- Ti4MnRh3 [P4/mmm], (110) surface, 8.4 Å film: r2SCAN meta-GGA theoretical band gap E_g 0.0 eV